Computed values

Within optB88-vdW, the (11-20) surface of MoRu (P-6m2) (4.1 Å film) (remark: doubtful: it includes the strain energy of another functional's geometry) is found to have a surface energy of 2.80 J/m2.
Within PET-OMAD-S+D3(BJ) (machine-learned potential), the (11-20) surface of InGaAsSb (P3m1) (6.4 Å film) is found to have a surface energy of 0.73 J/m2.
Within revPBE, the tetragonal NbRu₂Ti(110) surface (No. 123) (8.6 Å thick film) (remark: doubtful: it includes the strain energy of another functional's geometry) is found to have a surface energy of 2.02 J/m2.
Within PET-OMat-S (machine-learned potential), the CrB-type BNi(001) surface (5.9 Å thick film) is found to have a surface energy of 2.40 J/m2.
the corundum-type Ga₂O₃(0001) surface (9.0 Å thick film) was studied in DFT (LDA) (remark: doubtful: it includes the strain energy of another functional's geometry), where its surface energy equals 1.60 J/m2.
Within PET-OMat-S (machine-learned potential), the trigonal NiPtRu₂(11-20) surface (No. 156) (8.1 Å thick film) is found to have a surface energy of 2.58 J/m2.
Within DFT (LDA), the (010) surface of SnSi2CGe2 (Imm2) (7.7 Å film) is found to have a surface energy of 1.22 J/m2.
Within SevenNet-0 (machine-learned potential), the orthorhombic FHfN(100) surface (No. 31) (6.6 Å thick film) is found to have a surface energy of 1.32 J/m2.
The (10-10) surface of InGaS3 (R32) (7.4 Å film) was studied in PET-MAD-S 1.6 (machine-learned potential), where its surface energy equals 0.04 J/m2.
Within DFT (LDA), the B2 TiZn(110) surface (No. 221) (10.9 Å thick film) (remark: doubtful: it includes the strain energy of another functional's geometry) is found to have a surface energy of 2.26 J/m2.
the C40 Si₂V(0001) surface (6.4 Å thick film) was studied in DFT (LDA) (remark: doubtful: it includes the strain energy of another functional's geometry), where its surface energy equals 2.52 J/m2.
Within DFT (PBEsol), the (110) surface of Sb2AsS2 (C2/m) (14.7 Å film) is found to have a surface energy of 0.58 J/m2.